Calculated properties

We ran PET-OMAD-S (machine-learned potential) on HfTi$_3$CN$_3$ (Pm$\bar{3}$m) and found that its formation energy from the elements is -1.72 eV per atom.

We ran PET-MAD-S 1.6 (machine-learned potential) on YLuH$_4$S$_4$Cl$_2$ (Pm) and found that its formation energy from the elements is -1.33 eV per atom.

We ran r2SCAN meta-GGA on Sb$_2$SO$_6$ (C2/c) and found that its formation energy from the elements is -1.38 eV per atom.

We ran SCAN on LaRu2In2B (P4/mmm) and found that its formation energy from the elements is -0.47 eV per atom.

We ran MACE-MPA-0 (machine-learned potential) on Ag2HgGeTe3S (Cm) and found that its formation energy from the elements is -0.15 eV per atom.

When Zn$_2$TiPbO$_6$ (R3) is calculated with r2SCAN+rVV10, the formation energy from the elements is -1.97 eV per atom.

When Ti$_2$RuB$_2$ (P4/mbm) is calculated with r2SCAN meta-GGA, the formation energy from the elements is -0.96 eV per atom.

We ran r2SCAN meta-GGA on Cu$_2$CdSiS$_4$ (I$\bar{4}$2m) and found that its formation energy from the elements is -0.65 eV per atom.

When Sc$_2$Ni$_2$Te (P$\bar{6}$m2) is calculated with HSE06 hybrid DFT (remark: doubtful: it includes the strain energy of another functional's geometry), the formation energy from the elements is -0.70 eV per atom.

When SrAgIn$_2$ (R3m) is calculated with WC, the formation energy from the elements is -0.32 eV per atom.

When La2YO3 (P-3m1) is calculated with HSE06 hybrid DFT (remark: doubtful: it includes the strain energy of another functional's geometry), the formation energy from the elements is -2.90 eV per atom.

When Ta$_2$RuNiSn$_2$ (I$\bar{4}$2d) is calculated with DFT-LDA (remark: doubtful: it includes the strain energy of another functional's geometry), the formation energy from the elements is -0.26 eV per atom.